DFT results

Calculations on the (S_O + Sn_Hf) complex in m-HfO2 (charge -1, spin 1/2, on the O site with 3 Hf at a mean 2.08 Å, about C1 symmetry, nucleus: O with 2 Hf at 2.01 to 2.09 Å and 1 Sn at 2.04 Å, 2.04 Å from the atom with the most spin) with r2SCAN on HSE06 geometries (remark: this charge is never the stable one; in a test radical the isotropic part was over 25% off the all-electron value) yield an isotropic ¹⁷O hyperfine constant A_iso of -40.9 MHz and a ¹⁷O dipolar hyperfine coupling T (A∥ = a_iso + 2T) of -5.95 MHz.

With PBEsol on HSE06 geometries, we obtain for the (Ge_Al + Y_Al) complex in alpha-Al2O3 (charge 0, spin 1/2, about C3 symmetry, nucleus: O with 4 Al at 1.83 to 1.99 Å, 4.19 Å from the atom with the most spin, mean of 3 alike) (remark: this charge is never the stable one) an isotropic ¹⁷O hyperfine constant A_iso of -6.67 MHz, a ¹⁷O dipolar hyperfine coupling T (A∥ = a_iso + 2T) of -0.83 MHz, a quadrupolar coupling constant χ of oxygen-17 of 2.04 MHz and a N↑ − N↓ in the atom's Voronoi cell of 0.006 electrons.